First-principles data

Within HSE06, vacant O site near the boundary between SiO2 and GaN(1-100) (interface 1, depth 0.7 Å into a-SiO2, CN(Ga) = 1, CN(Si) = 1) (remark: one site in one model; this method missed its lab check) is found to have an E(+2/+1) − EV, with EV of GaN of 0.32 eV, a trap level (+2/+1) below EC of GaN of 2.89 eV, an ε(+2/+1) − E_VBM, a-SiO2 of 1.24 eV, a thermodynamic transition level (+2/+1), energy below the conduction band minimum of amorphous SiO2 of 6.24 eV, an E(+1/0) − EV, with EV of GaN of 1.20 eV and a trap level (+1/0) below EC of GaN of 2.01 eV. Within HSE06, an N vacancy with added H near the interface of Al2SiO5 on GaN(0001) (0.8 Å into the GaN from interface 2, the N face, (000-1), of GaN against Al2SiO5) (remark: one site in one model; one charge is only metastable; the glass itself may hold the carrier; its depth differs with its charge; this method missed its lab check) is found to have an E(0/-1) − EV, with EV of GaN of 3.83 eV and an E(-1/-2) − EV, with EV of GaN of 4.18 eV. vacant N site near the boundary between Al2O3 and GaN(0001) (interface 2 (Al2O3 on N-polar GaN(000-1)), 0.9 Å into the GaN) was studied in r2SCAN (remark: one site in one model; a metastable level in HSE06; a lower state of another sort isn't counted; the same calculation in HSE06 missed its lab check), where its E(+3/+2) − EV, with EV of GaN equals 0.23 eV. an N vacancy near the interface of Si3N4 on GaN(1-100) (5.2 Å into the amorphous Si3N4 from interface 2, at a site bonded to 3 Si) was studied in HISS (remark: one site in one model; its rebonding leaves an atom further out short of a bond; the same calculation in HSE06 missed its lab check), where its E(+3/+1) − EV, with EV of GaN equals 3.03 eV. Within r2SCAN, gallium vacancy in the vicinity of the interface between a pseudomorphic Al0.25Ga0.75N layer and GaN(0001) (6.2 Å into the GaN from interface 1 (Ga-face (0001) GaN against Al0.25Ga0.75N), site bonded to 4 N) (remark: one site in one model; one charge is only metastable; the defect moves or rebonds away from this site; a broken-symmetry spin state; the same calculation in HSE06 missed its lab check) is found to have an E(+2/+1) − EV, with EV of GaN of -0.03 eV.